Within RPBE, P in the core of a Σ7 (0001) twist GB in hexagonal close-packed Ru (solute concentration per unit boundary area: 0.75 nm⁻²) (remark: the same calculation in r2SCAN missed its lab check) is found to have a min. E_seg, E(most stable segregation site) − E(most stable site in bulk Ru) of -1.07 eV. Within DFT (r2SCAN), B diffusion along the coincidence interface of Ru(0001) with Si-terminated 3C-SiC(111) (surface cell ratio 4:3, misorientation 30°, ε1 = 1.4% and ε2 = 1.4% in SiC) (remark: this method missed its lab check; an idealized interface) is found to have an energy change on segregation from the lowest-energy site in bulk Ru (negative if energetically favourable) of -1.45 eV. W diffusion along the coincidence interface of Ru(0001) with Ti-terminated TiN(111) (matched at 16:13 surface cells, rotated by 13.9°, TiN strained by 0.3% and 0.3%) was studied in DFT-PBEsol (remark: the same calculation in r2SCAN missed its lab check; an idealized interface), where its energy change on segregation from the lowest-energy site in bulk Ru (negative if energetically favourable) equals -0.11 eV.